- antiperovskite Ca3BiN (Pm-3m): DFT-r2SCAN electron effective mass 0.28 m_e
- MgGaRhO₄ (P4₁22, No. 91): DFT-r2SCAN electron effective mass 1.20 m_e
- Fr2PdCl5 (P4/mmm): r2SCAN+rVV10 electron effective mass 0.16 m_e
- C₁₂H₁₇N₃O₂ (P1̄, No. 2): r2SCAN+rVV10 electron effective mass 3.70 m_e
- Cs₃YU₂Te₆ (C2/m, No. 12): r2SCAN+rVV10 electron effective mass 0.41 m_e
- LiAc(SO₄)₂ (P3̄m1, No. 164): DFT-r2SCAN electron effective mass 0.68 m_e
- nickel nitrate (Pa3̄, No. 205): r2SCAN+U electron effective mass 23.00 m_e
- In₂P₂O₇ (P2₁/c, No. 14): DFT-r2SCAN electron effective mass 1.20 m_e
- Sr₂SiO₃Cl₂ (I4/m, No. 87): DFT-r2SCAN electron effective mass 0.48 m_e
- BaP3 (C2/m): r2SCAN+rVV10 electron effective mass 0.47 m_e
- TlPbO₂Br (P2₁/m, No. 11): r2SCAN+rVV10 electron effective mass 1.50 m_e
- As₂P (Cm, No. 8): r2SCAN+rVV10 electron effective mass 0.34 m_e
- NaMn(CN)₃ (R3̄, No. 148): DFT-r2SCAN electron effective mass 1.70 m_e
- ordered Rb₀.₂₅K₀.₇₅H (Pm3̄m, No. 221): DFT-r2SCAN electron effective mass 0.56 m_e
- potassium hexafluorochromate(IV) (P6₃mc, No. 186): r2SCAN+U electron effective mass 28.00 m_e
- CsAlSe₂ (C2/c, No. 15): r2SCAN+rVV10 electron effective mass 0.29 m_e
- Ag₂MnCr₂S₆ (C2/m, No. 12): DFT-r2SCAN electron effective mass 2.10 m_e
- Na₃Er₃ZrS₈ (R3̄m, No. 166): DFT-r2SCAN electron effective mass 0.85 m_e
- Cu₂GaAlS₄ (I4̄, No. 82): DFT-r2SCAN electron effective mass 0.24 m_e
- Cs2SnAs2O6 (P-3m1): DFT-r2SCAN electron effective mass 0.57 m_e
- Cs₂K₃CuSb₂ (R3̄m, No. 166): r2SCAN+rVV10 electron effective mass 0.26 m_e
- barium metavanadate (P3̄1m, No. 162): DFT-r2SCAN electron effective mass 1.70 m_e
- Tl₃La₂DySe₆ (C2/m, No. 12): r2SCAN+rVV10 electron effective mass 1.00 m_e
- YAlS₃ (Ama2, No. 40): r2SCAN+rVV10 electron effective mass 0.73 m_e